We ran r²SCAN+rVV10 on the band of the bend of OH bonded to Si (mixed with the Si-O stretch of OH bonded to Si; motion of the slab's own bonds; the 3rd highest in wavenumber of 3 such; 2 modes per cell) at the reacting site before the step Hf-O-H* + ZrCl4 → Hf-O-ZrCl3* + HCl (earlier: HfCl4 binds at O-H and loses Cl as HCl, then H2O replaces the grafted group's Cl with OH, releasing HCl (three times)) on α-cristobalite SiO2(101) surface with 4.9 single silanol groups per nm² (simulation cell of 1.6 nm²) and found that its assigned motion's contribution to the vibrational band is 52 %.